Simulation summary

Formula, System, Functional, Remark, Adsorption-induced change in the spin magnetic moment of the ferromagnetic slab [μB per molecule]
clean Ni(111) single-crystal surface, "ordered monolayer of the phosphonic acid C12H24F3O3P (R-PO(OH)2 → RPO3H* + ½ H2, R = 12,12,12-trifluorododecyl), packing density 4.81 molecules/nm², 1 per supercell", rev-vdW-DF2, not checked against measurements; uncertain by about 0.2 μB, 0.2